compound & case & method & remark & result \\
\hline
gas-phase ligand-exchange reaction MoCl4 + SiH2I2 → MoCl3I + SiH2ClI & - & PW6B95-D3(BJ)//ωB97X-D3(BJ) & not checked against measurements & H(products) − H(reactants) at 298 K -22.6 kJ mol⁻¹ \\
the gas-phase reaction Hf(NEt2)4 → Hf(NHEt)(NEt2)3 + C2H4 & - & ωB97M(2)//PBE0-D3(BJ) & not checked against measurements & molar enthalpy of reaction, Δ_rH_m, at 298 K 75.7 kJ mol⁻¹ \\
the gas-phase abstraction Ru(EtCp)2 + CH3 → Ru(cyclo[C(CHCH3)CHCHCHCH])(EtCp) + CH4 & - & r2SCAN-D4//ωB97X-D3(BJ) & the same calculation in ωB97M-V missed its lab check on transition metals' reaction enthalpies & H(products) − H(reactants) at 298 K -68.4 kJ mol⁻¹ \\
gas-phase reaction between MoBr4 and atomic H yielding MoBr3 and HBr by abstraction & - & PBE0-D3(BJ)//ωB97X-D3(BJ) & the same calculation in ωB97M-V missed its lab check on transition metals' reaction enthalpies & H(products) − H(reactants) at 298 K -75.5 kJ mol⁻¹ \\
the gas-phase oxidative addition Rh(Me-amd)(CO)2 + SiH4 → RhH(Me-amd)(SiH3)(CO)2 & Me-amd: N,N'-dimethylacetamidinate & PW6B95-D3(BJ)//ωB97X-D3(BJ) & the same calculation in ωB97M-V missed its lab check on transition metals' reaction enthalpies & H(products) − H(reactants) at 298 K -0.3 kJ mol⁻¹ \\
gas-phase reaction between HfI4 and atomic H yielding HfI3 and HI by abstraction & - & PBE0-D3(BJ)//ωB97X-D3(BJ) & the same calculation in ωB97M-V missed its lab check on transition metals' reaction enthalpies; strong spin-orbit coupling is left out & H(products) − H(reactants) at 298 K 60.1 kJ mol⁻¹ \\
gas-phase reaction BiI3 + NH3 → BiI2(NH2) + HI & - & ωB97M(2)//PBE0-D3(BJ) & not checked against measurements & molar enthalpy of reaction, Δ_rH_m, at 298 K 118.5 kJ mol⁻¹ \\
gas-phase reaction Fe(Me-amd)3 + H2O → Fe(OH)(Me-amd)2 + HMe-amd & Me-amd: N,N'-dimethylacetamidinato & PBE0-D3(BJ) & not checked against measurements; a ground state's spin is unsure & molar enthalpy of reaction, Δ_rH_m, at 298 K 6.1 kJ mol⁻¹; ΔrS(298 K, 1 bar) 36 J/(mol K) \\
gas-phase reaction Ti(N(CH3)2)4 + Si(OH)(NH2)3 → Ti(OSi(NH2)3)(N(CH3)2)3 + HN(CH3)2 & second reactant: a molecular model of a silanol on nitride; surface modeled: silicon nitride & ωB97M-V//ωB97X-D3(BJ) & not checked against measurements & H(products) − H(reactants) at 298 K -84.3 kJ mol⁻¹; reaction free energy ΔG at 100 °C and 1 bar -79.3 kJ mol⁻¹; reaction free energy ΔG at 200 °C and 1 bar -77.4 kJ mol⁻¹; reaction free energy ΔG at 300 °C and 1 bar -75.3 kJ mol⁻¹; reaction free energy ΔG at 400 °C and 1 bar -73.1 kJ mol⁻¹ \\
gas-phase ligand-exchange reaction BCl3 + SiH4 → BHCl2 + SiH3Cl & - & CCSD(T)//ωB97X-D3(BJ) & not checked against measurements & H(products) − H(reactants) at 298 K -14.1 kJ mol⁻¹ \\
gas-phase reaction Mo((CH3)3CN)2(N(CH3)2)2 → Mo(CH3C(CH3)N)((CH3)3CN)(N(CH3)2)2 + CH3 & - & r2SCAN+rVV10//PBE0-D3(BJ) & not checked against measurements & 298 K enthalpy of reaction 240.8 kJ mol⁻¹ \\
gas-phase conversion of the N,N'-dimethylacetamidinate complex Ir(Me-amd)(CO)2 to IrH(Me-amd)Cl(CO)2 by oxidative addition of HCl & Me-amd: N,N'-dimethylacetamidinate & ωB97M-V//ωB97X-D3(BJ) & this method missed its lab check on transition metals' reaction enthalpies; the path may end in a higher isomer of the product & H(products) − H(reactants) at 298 K -80.1 kJ mol⁻¹; reaction free energy ΔG at 100 °C and 1 bar -17.5 kJ mol⁻¹; reaction free energy ΔG at 200 °C and 1 bar -1.0 kJ mol⁻¹; reaction free energy ΔG at 300 °C and 1 bar 15.3 kJ mol⁻¹; reaction free energy ΔG at 400 °C and 1 bar 31.5 kJ mol⁻¹ \\
gas-phase reaction Cl2 → 2 Cl & - & PBE0-D3(BJ) & not checked against measurements & 298 K enthalpy of reaction 244.2 kJ mol⁻¹; entropy change of the reaction at 298 K and 1 bar 108 J/(mol K) \\
the gas-phase reaction Rh(CH2CHCH2)3 → Rh(CH2CHCH2) + CH2CHCH2CH2CHCH2 & - & optB88-vdW//PBE0-D3(BJ) & not checked against measurements & 298 K enthalpy of reaction 230.2 kJ mol⁻¹ \\
gas-phase abstraction MoHCp(CO)3 + H → MoCp(CO)3 + H2 & - & ωB97M-V//ωB97X-D3(BJ) & this method missed its lab check on transition metals' reaction enthalpies & H(products) − H(reactants) at 298 K -147.1 kJ mol⁻¹; reaction free energy ΔG at 100 °C and 1 bar -158.6 kJ mol⁻¹; reaction free energy ΔG at 200 °C and 1 bar -161.4 kJ mol⁻¹; reaction free energy ΔG at 300 °C and 1 bar -164.1 kJ mol⁻¹; reaction free energy ΔG at 400 °C and 1 bar -166.7 kJ mol⁻¹ \\
gas-phase ligand-exchange reaction HfF4 + AlH(CH3)2 → HfHF3 + Al(CH3)2F & - & r2SCAN-D4//ωB97X-D3(BJ) & not checked against measurements & H(products) − H(reactants) at 298 K 22.3 kJ mol⁻¹ \\
gas-phase reaction Mo(NMe2)5 → MoH(NMe2)4 + MeN=CH2 & - & ωB97M-V//PBE0-D3(BJ) & not checked against measurements & molar enthalpy of reaction, Δ_rH_m, at 298 K 114.6 kJ mol⁻¹; reaction free energy at 298 K and 1 bar 56 kJ mol⁻¹; reaction free energy at 500 K and 1 bar 15 kJ mol⁻¹; reaction free energy at 700 K and 1 bar -24 kJ mol⁻¹ \\
the gas-phase reaction BH2N(C(CH3)(NCH(CH3)2))(CH(CH3)2) → CH3CH(CH3)NC(CH3)NC(CH3)CH3 + BH3 & - & PBE0-D3(BJ) & not checked against measurements & 298 K enthalpy of reaction 255.8 kJ mol⁻¹; entropy change of the reaction at 298 K and 1 bar 156 J/(mol K) \\
gas-phase reaction Mo(OtBu)6 + H2O → Mo(OH)(OtBu)5 + tBuOH & - & PBE0-D3(BJ) & not checked against measurements & molar enthalpy of reaction, Δ_rH_m, at 298 K -1.4 kJ mol⁻¹; ΔrS(298 K, 1 bar) 47 J/(mol K) \\
gas-phase reaction Al(N(CH3)2)(CH3)2 → Al(CH3) + N(CH3)3 & - & ωB97M-V//PBE0-D3(BJ) & not checked against measurements & 298 K enthalpy of reaction 254.4 kJ mol⁻¹ \\
gas-phase reaction Zr(OtBu)4 → Zr(OH)(OtBu)3 + Me2C=CH2 & - & PBE0-D3(BJ) & not checked against measurements & molar enthalpy of reaction, Δ_rH_m, at 298 K 79.9 kJ mol⁻¹; ΔrS(298 K, 1 bar) 181 J/(mol K) \\
the gas-phase reaction CH3CH2CH2N(CH3)CH3 → CH3N(CH2)CH3 + C2H5 & - & optB88-vdW//PBE0-D3(BJ) & not checked against measurements & 298 K enthalpy of reaction 308.6 kJ mol⁻¹ \\
gas-phase reaction V(NtBu)(NMe2)3 → V(NtBu)H(NMe2)2 + MeN=CH2 & - & PBE0-D3(BJ) & not checked against measurements & molar enthalpy of reaction, Δ_rH_m, at 298 K 184.7 kJ mol⁻¹; ΔrS(298 K, 1 bar) 187 J/(mol K) \\
gas-phase reaction Al(C2H5)Br2 → AlBr2 + C2H5 & - & optB88-vdW//PBE0-D3(BJ) & not checked against measurements & 298 K enthalpy of reaction 294.7 kJ mol⁻¹ \\
gas-phase reaction HF + SiH3OSiOSiH3 → SiHF(OSiH3)2 & second reactant: a molecular model of a twofold Si, which is a silylene; surface modeled: silica & PW6B95-D3(BJ)//ωB97X-D3(BJ) & not checked against measurements & H(products) − H(reactants) at 298 K -295.4 kJ mol⁻¹ \\
gas-phase reaction Co(MeCp)(cod) + H2 → CoH(cod) + MeCpH & cod: 1,5-cyclooctadiene & ωB97M-V//PBE0-D3(BJ) & not checked against measurements; unsure, as CCSD(T) disagrees; a ground state's spin is unsure & molar enthalpy of reaction, Δ_rH_m, at 298 K 196.5 kJ mol⁻¹; reaction free energy at 298 K and 1 bar 162 kJ mol⁻¹; reaction free energy at 500 K and 1 bar 138 kJ mol⁻¹; reaction free energy at 700 K and 1 bar 116 kJ mol⁻¹ \\
gas-phase ligand-exchange reaction RhF6 + SiH2Cl2 → RhHF5 + SiHCl2F & - & ωB97M-V//ωB97X-D3(BJ) & not checked against measurements; a species has a lower, rearranged form & H(products) − H(reactants) at 298 K -218.3 kJ mol⁻¹; reaction free energy ΔG at 100 °C and 1 bar -235.2 kJ mol⁻¹; reaction free energy ΔG at 200 °C and 1 bar -239.4 kJ mol⁻¹; reaction free energy ΔG at 300 °C and 1 bar -243.7 kJ mol⁻¹; reaction free energy ΔG at 400 °C and 1 bar -247.8 kJ mol⁻¹ \\
oxygen-transfer redox reaction MoOCl4(g) + CO(g) → MoCl4(g) + CO2(g) & - & PW6B95-D3(BJ)//ωB97X-D3(BJ) & the same calculation in ωB97M-V missed its lab check on transition metals' reaction enthalpies & H(products) − H(reactants) at 298 K -113.1 kJ mol⁻¹ \\
gas-phase reaction BH2(OEt) → BH2(OH) + C2H4 & - & r2SCAN-D4//PBE0-D3(BJ) & not checked against measurements & molar enthalpy of reaction, Δ_rH_m, at 298 K 70.5 kJ mol⁻¹ \\
the gas-phase reaction CH3CH(CH3)NH2 → CH3CHCH3 + NH2 & - & optB88-vdW//PBE0-D3(BJ) & not checked against measurements & 298 K enthalpy of reaction 342.0 kJ mol⁻¹ \\
the gas-phase reaction Ru(CH2CHCHCH2)(CO)3 → Ru(CH2CHCHCH2)(CO)2 + CO & - & optB88-vdW//PBE0-D3(BJ) & the same calculation in ωB97M-V missed its lab check & 298 K enthalpy of reaction 172.2 kJ mol⁻¹ \\
the gas-phase silylation SiH2I2 + SiH4 → SiH3SiH2I + HI & - & PW6B95-D3(BJ)//ωB97X-D3(BJ) & not checked against measurements & H(products) − H(reactants) at 298 K 73.6 kJ mol⁻¹ \\